{"compound": "PtOsP₈F₂₄", "space_group": "R3m, no. 160", "system": "(022̄1)-oriented surface", "method": "r²SCAN+rVV10", "surface energy per unit area [J/m2]": 0.1}